Computed values

Q: What does DFT-HSE06 give for Li₂NiCl₅ [No. 63]?
A: The calculated bandgap is 1.16 eV.

Task: estimate the r2SCAN+rVV10 result for YBr4 [C2/m].
Answer: calculated bandgap 2.34 eV

Q: What does r2SCAN+rVV10 give for CsCeZnS₃ [No. 63]?
A: The calculated bandgap is 1.03 eV.

Q: What does DFT-r2SCAN give for YNi4P2 [R-3m]?
A: The calculated bandgap is 0.00 eV.